{"formula": "La2TeS2", "sg": "P-3m1", "case": "free carriers (electrons)", "xc": "r2SCAN + SOC", "thermoelectric power at 300 K and a carrier density of 1e+18 cm⁻³ [μV/K]": -500, "thermoelectric power at 300 K and a carrier density of 1e+19 cm⁻³ [μV/K]": -304, "thermoelectric power at 300 K and a carrier density of 1e+20 cm⁻³ [μV/K]": -129, "thermoelectric power at 300 K and a carrier density of 1e+21 cm⁻³ [μV/K]": -42}
{"formula": "SrCa2O3", "sg": "P-3m1", "case": "free carriers (electrons)", "xc": "HSE06 + SOC", "thermoelectric power at 300 K and a carrier density of 1e+18 cm⁻³ [μV/K]": -524, "thermoelectric power at 300 K and a carrier density of 1e+19 cm⁻³ [μV/K]": -327, "thermoelectric power at 300 K and a carrier density of 1e+20 cm⁻³ [μV/K]": -146, "thermoelectric power at 300 K and a carrier density of 1e+21 cm⁻³ [μV/K]": -37}
{"formula": "CuPt2S4", "sg": "P2/m", "case": "hole-type charge carriers", "xc": "r2SCAN + SOC", "remark": "The undoped crystal's own electrons and holes change the coefficient by 10 μV/K or more up to 10¹⁹ per cm³ at 600 K and up to 10²⁰ at 900 K, and the second set's often at heavier doping and lower temperature too. Those values, of which some even have their sign reversed, hang on the gap, and on giving electrons and holes the same relaxation time. r2SCAN usually makes a gap too narrow. HSE06 gives these bands a gap of 0.98 eV", "thermoelectric power at 300 K and a carrier density of 1e+18 cm⁻³ [μV/K]": 496, "thermoelectric power at 300 K and a carrier density of 1e+19 cm⁻³ [μV/K]": 303, "thermoelectric power at 300 K and a carrier density of 1e+20 cm⁻³ [μV/K]": 138, "thermoelectric power at 300 K and a carrier density of 1e+21 cm⁻³ [μV/K]": 86}
{"formula": "La2CrO6", "sg": "C2/c", "case": "hole-type charge carriers", "xc": "r2SCAN + SOC", "thermoelectric power at 300 K and a carrier density of 1e+18 cm⁻³ [μV/K]": 779, "thermoelectric power at 300 K and a carrier density of 1e+19 cm⁻³ [μV/K]": 581, "thermoelectric power at 300 K and a carrier density of 1e+20 cm⁻³ [μV/K]": 383, "thermoelectric power at 300 K and a carrier density of 1e+21 cm⁻³ [μV/K]": 189}
{"formula": "Ba2Ta2O7", "sg": "C2/m", "case": "electrons", "xc": "HSE06 + SOC", "thermoelectric power at 300 K and a carrier density of 1e+18 cm⁻³ [μV/K]": -414, "thermoelectric power at 300 K and a carrier density of 1e+19 cm⁻³ [μV/K]": -222, "thermoelectric power at 300 K and a carrier density of 1e+20 cm⁻³ [μV/K]": -73}
{"formula": "ammonium metaarsenite", "sg": "P2_1/c", "case": "free carriers (electrons)", "xc": "HSE06 + SOC", "thermoelectric power at 300 K and a carrier density of 1e+18 cm⁻³ [μV/K]": -624, "thermoelectric power at 300 K and a carrier density of 1e+19 cm⁻³ [μV/K]": -426, "thermoelectric power at 300 K and a carrier density of 1e+20 cm⁻³ [μV/K]": -234, "thermoelectric power at 300 K and a carrier density of 1e+21 cm⁻³ [μV/K]": -82}
{"formula": "Ca2NI", "sg": "P6_3/mmc", "case": "hole-type charge carriers", "xc": "r2SCAN + SOC", "thermoelectric power at 300 K and a carrier density of 1e+18 cm⁻³ [μV/K]": 470, "thermoelectric power at 300 K and a carrier density of 1e+19 cm⁻³ [μV/K]": 281, "thermoelectric power at 300 K and a carrier density of 1e+20 cm⁻³ [μV/K]": 147, "thermoelectric power at 300 K and a carrier density of 1e+21 cm⁻³ [μV/K]": 99}
{"formula": "bromine mononitrate", "sg": "P2_12_12_1", "case": "hole-type charge carriers", "xc": "HSE06 + SOC", "thermoelectric power at 300 K and a carrier density of 1e+18 cm⁻³ [μV/K]": 578, "thermoelectric power at 300 K and a carrier density of 1e+19 cm⁻³ [μV/K]": 381, "thermoelectric power at 300 K and a carrier density of 1e+20 cm⁻³ [μV/K]": 194, "thermoelectric power at 300 K and a carrier density of 1e+21 cm⁻³ [μV/K]": 68}